Simulation summary

SnGeO3 (space group P21/c), two-dimensional (2D) nanosheet, 1 layer thick by HSE06 -> valence band maximum below the vacuum level 6.47 eV
Al4Au3La2Ge (space group P-4m2), neutral lanthanum self-interstitial (La_i), 30-site supercell, all Δμ = 0 relative to the elemental phases by r2SCAN -> E_form 3.39 eV
Ca3Zn2Ge4 (space group C2/m), (010) surface, 8.4 Å film by HSE06 (remark: doubtful: it includes the strain energy of another functional's geometry) -> specific surface energy 0.82 J/m^2
Ba2FeTaO6 (space group P4/mmm), neutral Fe-on-Ba antisite, 30-atom cell by r2SCAN (remark: not the ground state) -> density of electronic states g(E) within roughly 0.4 eV on either side of the Fermi level 0.166 states/eV per atom, DOS spin polarization near E_F -76.58 %, total magnetic moment per cell 18.81 μB, maximum spin magnetic moment on a single atom 4.021 μB
AgTeI (space group C2/m), (010) surface, 4.2 Å film by r2SCAN (remark: doubtful: it includes the strain energy of another functional's geometry) -> specific surface energy 0.28 J/m^2
Sn4Cu2Au(0001) surface (space group R-3m), thickness t = 8.9 Å by r2SCAN -> specific surface energy 0.69 J/m^2
SnIr2U2 (space group P4/mbm) by N12 (remark: doubtful: it includes the strain energy of another functional's geometry) -> heat of formation -0.59 eV per atom
Al3Ni2 (space group I4/mmm) by PBEsol+DMFT -> maximum PM-phase persistent d-shell moment 0.033 μB, largest instantaneous d-shell magnetic moment 0.928 μB, quasiparticle mass renormalization 1.105
HgCu2SiTeS3 (space group Cm) by vdW-DF2 -> cell volume per atom 24.1 A^3/atom
Ga2Al3Zn3 (space group R-3m) by MACE-MPA-0 (machine-learned potential) -> cell volume per atom 16.5 A^3/atom
orthorhombic zinc silicon nitride (space group Pna21), iron on the silicon site (Fe_Si), 1 in every 8 substituted by r2SCAN -> energy of substitution 4.83 eV
Au2Al (space group Cmc21), (010) surface, 13.3 Å film by r2SCAN -> mean nearest-neighbour distance 2.599 Å, slab thickness between the outermost nuclei 11.29 Å, shortest interatomic distance d_min 2.537 Å
NbGa (space group I41/amd), (110) surface, 7.7 Å film by PBEsol -> specific surface energy 1.91 J/m^2
Cs2GeSe4 (space group P-1), neutral selenium vacancy (V_Se) (site 1 of 3), supercell size: 28 atoms by r2SCAN -> average outward movement of the atoms coordinating the defect site -0.258 Å, displacement d_max of the most displaced host atom 0.315 Å
A15 Cr3Ge, arsenic on the germanium site (As_Ge), 1 in every 8 substituted by HSE06 -> energy of substitution -0.12 eV
ZnSnSSe, cadmium on the zinc site (Cd_Zn) in a sheet, 1 in every 9 substituted by r2SCAN -> calculated maximum gap around the Fermi energy 2.010 eV, calculated HOMO-LUMO energy gap ΔE_HL 2.010 eV
FeBe12 (space group I4/mmm), neutral iron-on-beryllium antisite (Fe_Be) (12-fold site), beryllium-rich, 52 atoms/cell by r2SCAN -> E_form 0.11 eV
NbTi(110) surface (space group P4/mmm), thickness t = 7.2 Å by HSE06 -> calculated energy band gap 0.00 eV
Sr2CrNbO6 (space group C2/m), S substituting for O (5-fold site), 1 in 18 by HSE06 (remark: not the ground state; doubtful: it includes the strain energy of another functional's geometry) -> energy of substitution 4.16 eV
Ta4W3 (space group R-3m), Hf substituting for Ta (next to 4 Ta and 4 W), 1 in 16 by PBEsol -> energy of substitution 0.59 eV
HgMgS2 (space group P1), zinc on the magnesium site (Zn_Mg) (site 1 of 2), 1 in every 8 substituted by r2SCAN -> cell length a 4.096 Å, cell length b 7.036 Å, lattice constant c 7.079 Å, mean distance between the dopant and its 4 nearest neighbours 2.352 Å, relative variation of the volume per atom -0.900 %
AlGa3Cu4Se8 (space group P1), phosphorus on the selenium site (P_Se) (site 4 of 8), 1 in every 16 substituted by LDA (remark: doubtful: it includes the strain energy of another functional's geometry) -> energy of substitution 0.86 eV
In3PtBa(100) surface (space group P4/nmm), thickness t = 9.6 Å by r2SCAN -> work function 3.61 eV
VGaMn3Se8 (space group R3m), neutral gallium-on-manganese antisite (Ga_Mn), supercell size: 26 atoms by HSE06 -> total magnetic moment per cell 22 μB, maximum spin magnetic moment on a single atom 4.093 μB
RhW (space group P4/mmm) by PBEsol+DMFT -> maximum PM-phase persistent d-shell moment 0.047 μB, largest instantaneous d-shell magnetic moment 1.266 μB, quasiparticle mass renormalization 1.043
Fe3As (space group P63/mmc) by HSE03 -> density of electronic states g(E) within roughly 0.2 eV on either side of the Fermi level 0.333 states/eV per atom, DOS spin polarization near E_F -30.48 %, maximum spin magnetic moment on a single atom 3.013 μB
Y4Rh3Au (space group P4/mmm), Hf substituting for Y (13-fold site), 1 in 16 by SevenNet-l3i5 (machine-learned potential) -> energy of substitution 0.29 eV
MoV3(110) surface (space group Fm-3m), thickness t = 8.5 Å by HSE06 -> work function 4.80 eV
Ge6Si9Sb (space group P1), near configuration by GFN1-xTB (tight binding) -> calculated HOMO-LUMO energy gap ΔE_HL 0.000 eV
CdCa2O3(001) surface (space group Immm), thickness t = 20.0 Å by r2SCAN -> specific surface energy 1.63 J/m^2
KAg2SbSe4 (space group I-42m), neutral K vacancy, 32-atom cell by r2SCAN -> average outward movement of the atoms coordinating the defect site -0.129 Å, displacement d_max of the most displaced host atom 0.150 Å
Li9SiGe2 (space group Immm) by optPBE-vdW -> density of electronic states g(E) within roughly 0.4 eV on either side of the Fermi level 0.343 states/eV per atom, ΔE_mix vs. Fm-3m Li3Ge and Fm-3m Li3Si 0.098 meV/atom